{"compound": "V6RuSi", "space_group": "Pm-3", "method": "r²SCAN", "nearest neighbours (V–V) [Å]": 2.35, "nearest neighbours (V–Ru) [Å]": 2.63, "nearest neighbours (V–Si) [Å]": 2.63}
{"compound": "Nb6FeIn", "space_group": "Pm-3", "method": "r²SCAN", "nearest neighbours (Nb–Nb) [Å]": 2.49, "nearest neighbours (Nb–Fe) [Å]": 2.89, "nearest neighbours (Nb–In) [Å]": 2.94}
{"compound": "chalcopyrite CdSb2Si", "method": "r2SCAN+rVV10", "nearest neighbours (Si–Sb) [Å]": 2.59, "nearest neighbours (Cd–Sb) [Å]": 2.80}
{"compound": "La4GaSe3 (lanthanum gallium selenide)", "space_group": "Pm-3m", "method": "r2SCAN+rVV10", "nearest neighbours (La–Ga) [Å]": 3.06, "nearest neighbours (La–Se) [Å]": 3.06}
{"compound": "Ba6Bi6O17 (barium bismuth oxide)", "space_group": "Immm", "method": "r²SCAN", "nearest neighbours (Bi–O) [Å]": 2.14, "nearest neighbours (Ba–O) [Å]": 2.77}
{"compound": "C11H13ON4Cl", "space_group": "P1", "method": "r2SCAN+rVV10", "nearest neighbours (C–Cl) [Å]": 1.74}
{"compound": "SrHgCd intermetallic", "space_group": "P-6m2", "method": "r²SCAN", "nearest neighbours (Hg–Cd) [Å]": 2.89, "nearest neighbours (Sr–Hg) [Å]": 3.52}
{"compound": "CaMg2Cu9 intermetallic", "space_group": "R-3m", "method": "r²SCAN", "nearest neighbours (Cu–Cu) [Å]": 2.44, "nearest neighbours (Mg–Cu) [Å]": 2.86, "nearest neighbours (Ca–Cu) [Å]": 2.88}
{"compound": "RuRh4Al5", "space_group": "P4/mmm", "method": "r²SCAN", "nearest neighbours (Ru–Al) [Å]": 2.54, "nearest neighbours (Rh–Al) [Å]": 2.55}
{"compound": "Sc3Au4Sn4 intermetallic", "space_group": "Immm", "method": "r²SCAN", "nearest neighbours (Au–Sn) [Å]": 2.65, "nearest neighbours (Sc–Sn) [Å]": 3.05, "nearest neighbours (Sc–Au) [Å]": 3.06}
{"compound": "UNiRuPt intermetallic", "space_group": "Pmmm", "method": "r²SCAN", "nearest neighbours (Ni–Pt) [Å]": 2.72, "nearest neighbours (U–Ru) [Å]": 2.72}
{"compound": "Sr2MnMoN4", "space_group": "Pmmn", "method": "r²SCAN", "nearest neighbours (Mo–N) [Å]": 1.85, "nearest neighbours (Mn–N) [Å]": 2.03, "nearest neighbours (Sr–N) [Å]": 2.52}
{"compound": "Au6Ga2Sn intermetallic", "space_group": "C2/m", "method": "r²SCAN", "nearest neighbours (Au–Ga) [Å]": 2.64, "nearest neighbours (Au–Sn) [Å]": 2.80}
{"compound": "Sr3BiMnO6", "space_group": "P21/c", "method": "r2SCAN+U", "nearest neighbours (Mn–O) [Å]": 1.87, "nearest neighbours (Bi–O) [Å]": 2.09, "nearest neighbours (Sr–O) [Å]": 2.34}
{"compound": "Ge2PS3Y6", "space_group": "C2/m", "method": "r²SCAN", "nearest neighbours (Y–Ge) [Å]": 2.81, "nearest neighbours (Y–P) [Å]": 2.81, "nearest neighbours (Y–S) [Å]": 2.85}
{"compound": "Ca3Ag2Ge2", "space_group": "Pbcm", "method": "r²SCAN", "nearest neighbours (Ag–Ge) [Å]": 2.69, "nearest neighbours (Ca–Ge) [Å]": 3.01}
{"compound": "CaLaNi2As2", "space_group": "P-3m1", "method": "r²SCAN", "nearest neighbours (Ni–As) [Å]": 2.35, "nearest neighbours (Ca–As) [Å]": 3.10, "nearest neighbours (La–Ni) [Å]": 3.13}
{"compound": "CdUF6 (cadmium uranium fluoride)", "space_group": "Fm-3m", "method": "r2SCAN+U", "nearest neighbours (U–F) [Å]": 2.19, "nearest neighbours (Cd–F) [Å]": 2.22}
{"compound": "TiTa8Nb2 intermetallic", "space_group": "C2/m", "method": "r²SCAN", "nearest neighbours (Nb–Nb) [Å]": 2.83, "nearest neighbours (Ta–Ta) [Å]": 2.84, "nearest neighbours (Ta–Nb) [Å]": 2.85, "nearest neighbours (Ti–Ta) [Å]": 2.86}
{"compound": "DyCo5P3 (dysprosium cobalt phosphide)", "space_group": "Pnma", "method": "r²SCAN", "nearest neighbours (Co–P) [Å]": 2.13, "nearest neighbours (Dy–P) [Å]": 2.77}
{"compound": "Li2OS2Si", "space_group": "Cmc21", "method": "r²SCAN", "nearest neighbours (Si–O) [Å]": 1.65, "nearest neighbours (Si–S) [Å]": 2.09, "nearest neighbours (Li–S) [Å]": 2.48}
{"compound": "Mg4AuGa3", "space_group": "P4/mmm", "method": "r²SCAN", "nearest neighbours (Mg–Au) [Å]": 2.85, "nearest neighbours (Mg–Ga) [Å]": 2.85}
{"compound": "Na2Au3TlAs2", "space_group": "R-3m", "method": "r²SCAN", "nearest neighbours (Au–As) [Å]": 2.53, "nearest neighbours (Na–As) [Å]": 2.96, "nearest neighbours (Tl–As) [Å]": 3.60}
{"compound": "BiCGaSc4", "space_group": "Cmcm", "method": "r²SCAN", "nearest neighbours (Sc–C) [Å]": 2.21, "nearest neighbours (Sc–Ga) [Å]": 2.97, "nearest neighbours (Sc–Bi) [Å]": 2.98}